According to harmonic transition-state theory on r²SCAN+rVV10//rev-vdW-DF2, the reaction CH3OH* → CH3* + OH* on Ir(111) precovered with 7.8 Cl per nm² (1.03 nm² cell) (remark: the same calculation in rev-vdW-DF2 missed its lab check on clean surfaces' barriers; the search may have missed a lower arrangement of the layer; a lower path, on which other bonds change too, may exist) has a log10 of the probability of reaction per impinging gas molecule at 300 °C, provided the layer does not block it of -22.2.
According to harmonic transition-state theory on r²SCAN+rVV10//rev-vdW-DF2, the CH3CH2I* → CH3CHI* + H* step on rhodium(111) carrying 2.5 preadsorbed N,N'-dimethylacetamidinate (Me-amd) ligands per nm² (1.57 nm² cell, Me-amd: N,N'-dimethylacetamidinate) (remark: the same calculation in rev-vdW-DF2 missed its lab check on clean surfaces' barriers; the barrier may be too high, as the path starts above the reactants' lowest state; any barrier to entering the layer is left out; the slab's lower magnetic state isn't used) has a log10 of the probability of reaction per impinging gas molecule at 300 °C, provided the layer does not block it of -1.7.
According to harmonic transition-state theory on RPBE//rev-vdW-DF2, the CH3OH* → CH2OH* + H* step on the (0001) facet of Ru precovered with 1.3 COD per nm² (1.59 nm² cell, cod: 1,5-cyclooctadiene) (remark: any barrier to entering the layer is left out) has a log10 of the probability of reaction per impinging gas molecule at 300 °C, provided the layer does not block it of -11.8.
According to harmonic transition-state theory on RPBE//rev-vdW-DF2, SiH(CH3)3(ads) → Si(CH3)3(ads) + H(ads) on Mo(110) at an I precoverage of 5.3 nm⁻² (periodic surface cell of 1.12 square nanometres) (remark: any barrier to entering the layer is left out; may be too fast, as any rise to the separated fragments isn't counted) has a log10 of the probability of reaction per impinging gas molecule at 300 °C, provided the layer does not block it of -22.1.
At the harmonic transition-state theory on optB88-vdW//rev-vdW-DF2 level, the reaction Ti(N(CH3)2)3(Cp)* → Ti(cyclo[CCHCHCHCH])(N(CH3)2)3* + H* on Si/Ti-terminated C54-TiSi2(131) (axes a < b < c) (remark: the same calculation in rev-vdW-DF2 missed its lab check on barriers; the barrier may be too low, as DFT didn't follow the whole path) shows a base-10 logarithm of the reactive sticking coefficient at 300 °C of 0.0.
According to harmonic transition-state theory on r²SCAN+rVV10//rev-vdW-DF2, the reaction Ni(EtCp)2* → Ni(cyclo[C(CHCH3)CHCHCHCH])(EtCp)* + H* on Ni/Si-terminated NiSi(111) precovered with 2.6 H per nm² (1.54 nm² cell) (remark: the same calculation in rev-vdW-DF2 missed its lab check on clean surfaces' barriers; any barrier to entering the layer is left out; may be too fast, as any rise to the separated fragments isn't counted) has a log10 of the probability of reaction per impinging gas molecule at 300 °C, provided the layer does not block it of -0.8.
At the harmonic transition-state theory on optB88-vdW//rev-vdW-DF2 level, the reaction SiH3N(CH3)2* → SiH2N(CH3)2* + H* on Si-terminated TaSi2(10-12) precovered with 7.9 CH3O per nm² (periodic surface cell of 1.53 square nanometres) (remark: the same calculation in rev-vdW-DF2 missed its lab check on clean surfaces' barriers; the layer has a lower arrangement that the search missed; the surface itself rearranges; counts from the reactant's rearranged layer; the top may be too high, as its layer is in a higher form than the reactant's; the search may have missed a lower arrangement of the layer; may include a further rebuilding of the surface; may be too fast, as any rise to the separated fragments isn't counted) shows a log10 of the probability of reaction per impinging gas molecule at 300 °C, provided the layer does not block it of -15.6.
At the harmonic transition-state theory on RPBE//rev-vdW-DF2 level, the reaction Si2Cl6* → SiCl2SiCl3* + Cl* on Si-terminated IrSi(011) (axes b < a < c) precovered with 3.8 PF3 per nm² (periodic surface cell of 1.57 square nanometres) (remark: the saddle has no imaginary mode on a rigid slab; the saddle is mainly another motion than the bond's breaking; may be too fast, as any rise to the separated fragments isn't counted) shows a log10 of the probability of reaction per impinging gas molecule at 300 °C, provided the layer does not block it of -27.3.
According to harmonic transition-state theory on RPBE//rev-vdW-DF2, the reaction SiH3CH3* → CH3* + SiH3* on Si-terminated CoSi2(111) precovered with 5.4 CH3 per nm² (periodic surface cell of 1.12 square nanometres) (remark: the surface itself rearranges) has a log10 of the probability of reaction per impinging gas molecule at 300 °C, provided the layer does not block it of -25.2.
At the harmonic transition-state theory on r²SCAN+rVV10//rev-vdW-DF2 level, the reaction Ni(CH2CHCH2)2* → Ni(CH2CHCH2)* + CH2CHCH2* on Si-terminated NiSi2(111) precovered with 7.8 Cl per nm² (1.15 nm² cell) (remark: the same calculation in rev-vdW-DF2 missed its lab check on clean surfaces' barriers; the surface itself rearranges; the layer rearranges into a higher form than its reference, and a lower one may exist; may be too fast, as any rise to the separated fragments isn't counted) shows a log10 of the probability of reaction per impinging gas molecule at 300 °C, provided the layer does not block it of -9.9.
At the harmonic transition-state theory on rev-vdW-DF2 level, SiH3Cl(a) → SiH2Cl(a) + H(a) on Si-terminated t-MoSi2(112) predosed to a coverage of 16.9 F atoms/nm² (periodic surface cell of 1.24 square nanometres) (remark: this method missed its lab check on clean surfaces' barriers; the layer has a lower arrangement that the search missed; the surface itself rearranges; the layer rearranges into a higher form than its reference, and a lower one may exist; may include a further rebuilding of the surface) shows a log10 of the probability of reaction per impinging gas molecule at 300 °C, provided the layer does not block it of -17.2.
According to harmonic transition-state theory on RPBE//rev-vdW-DF2, the reaction CoH(PF3)4* → Co(PF3)4* + H* on Co/Si-terminated CoSi(100) precovered with 10.2 H per nm² (1.56 nm² cell) (remark: the barrier may be too high, as the path starts above the reactants' lowest state; no saddle, and the path may rise further; may be too fast, as any rise to the separated fragments isn't counted) has a log10 of the probability of reaction per impinging gas molecule at 300 °C, provided the layer does not block it of -18.3.